First-principles data

Calculations on the reaction 1/2 [ScBr3]2(g) + 4 SiCl4(g) + 7/2 H2(g) → ScSi(s) + 3 SiBrCl3(g) + 7 HCl(g) with rev-vdW-DF2 (remark: this method missed its lab check, putting depositions too far uphill) yield a ΔE$_{el}$ for the reaction of 6.70 eV, a free energy of reaction, ΔG$_{r}$, at 200 °C and a partial pressure of 1 bar for each gas of 5.09 eV, a free energy of reaction, ΔG$_{r}$, at 300 °C and a partial pressure of 1 bar for each gas of 4.75 eV and a free energy of reaction, ΔG$_{r}$, at 400 °C and a partial pressure of 1 bar for each gas of 4.42 eV. Calculations on the reaction Co(CH2CHCH2)(CO)3(g) + 1/2 CH3CH(CH3)OH(g) → Co(s) + 1/2 CH3C(CH3)O(g) + 3/2 CH2CCH2(g) + 3/2 CO2(g) with RPBE//rev-vdW-DF2 (remark: this method missed its lab check, putting depositions too far uphill) yield a ΔE$_{el}$ for the reaction of 0.97 eV, a free energy of reaction, ΔG$_{r}$, at 200 °C and a partial pressure of 1 bar for each gas of -0.50 eV, a free energy of reaction, ΔG$_{r}$, at 300 °C and a partial pressure of 1 bar for each gas of -0.77 eV and a free energy of reaction, ΔG$_{r}$, at 400 °C and a partial pressure of 1 bar for each gas of -1.04 eV. Calculations on the reaction 4 TiCpCl3(g) + 30 H2(g) → Ti(s) + 3 TiCl4(g) + 20 CH4(g) with RPBE//rev-vdW-DF2 (remark: this method missed its lab check, putting depositions too far uphill) yield a ΔE$_{el}$ for the reaction of -22.38 eV, a free energy of reaction, ΔG$_{r}$, at 200 °C and a partial pressure of 1 bar for each gas of -12.73 eV, a free energy of reaction, ΔG$_{r}$, at 300 °C and a partial pressure of 1 bar for each gas of -11.65 eV and a free energy of reaction, ΔG$_{r}$, at 400 °C and a partial pressure of 1 bar for each gas of -10.46 eV. With r²SCAN+rVV10//rev-vdW-DF2, we obtain for the reaction TiCpCl3(g) + 7 SiH2I2(g) → TiSi2(s) + 7/2 SiI4(g) + 3/2 SiCl2(g) + 5/2 C2H2(g) + 7 H2(g) (remark: this method missed its lab check, putting depositions too far uphill) a ΔE$_{el}$ for the reaction of 8.98 eV, a free energy of reaction, ΔG$_{r}$, at 200 °C and a partial pressure of 1 bar for each gas of 4.94 eV, a free energy of reaction, ΔG$_{r}$, at 300 °C and a partial pressure of 1 bar for each gas of 4.21 eV and a free energy of reaction, ΔG$_{r}$, at 400 °C and a partial pressure of 1 bar for each gas of 3.46 eV.